DFT results

orthorhombic CaBaGe (100) (space group #62), thickness t = 4.2 Å / DFT-HSE06 / calculated VBM–CBM gap: 0.47 eV